First-principles data

When the band of the bend of OH bonded to Si (mixed with the motion of the slab's own bonds; the lower in wavenumber of 2 such; one mode per cell) at the reacting site before the step O-H* + SiPh(OMe)3 → O-SiPh(OMe)2* + MeOH on amorphous SiO2 with 4.1 OH per nm² (1.5 nm² cell) is calculated with r2SCAN+rVV10 (remark: one small patch, and a learned potential made the glass; less sure, as it couples to atoms that were held), the share of the named motion in the band is 70 %.
When the band of the torsion of CH3 bonded to N (the 3rd highest in wavenumber of 3 such; one mode per cell) at the reacting site after the step SiMe2(NMe2)2 → SiMe2(NMe2)* + NMe2* on (-111)-oriented monoclinic HfO2 with a bare surface (1.3 nm² cell) is calculated with r2SCAN+rVV10 (remark: the product may have lower forms; less sure, as it couples to atoms that were held), the share of the named motion in the band is 45 %.
When the band of the antisymmetric Si-Cl stretch of Cl bonded to Si (mixed with the symmetric Si-N stretch of NH bonded to two Si; 2 modes per cell) at the reacting site after the step N-H* + SiCl4 → N-SiCl3* + HCl on NH2/NH-terminated β-Si3N4(0001) (6.0 NH2 nm⁻², 6.0 NH nm⁻²) (1.5 nm² cell) is calculated with r2SCAN+rVV10 (remark: the product may have lower forms; less sure, as it couples to atoms that were held), the share of the named motion in the band is 64 %.
When the band of the rock of SiH2 bonded to Ge and Si (mixed with the rock of SiH3 bonded to Si; one mode per cell) at the reacting site after the step Si2H6(g) → Si2H5* + H* (at two bonded surface atoms (bare Si and bare Ge)) on otherwise hydrogen-covered silicon (110) face (1.3 nm² cell) is calculated with r2SCAN+rVV10 (remark: the product may have lower forms; less sure, as it couples to atoms that were held), the share of the named motion in the band is 63 %.